According to DFT (r2SCAN), the (10-11) surface of MgPdTeO6 (space group P321) (remark: may be polar) has a specific surface energy of 1.30 J/m².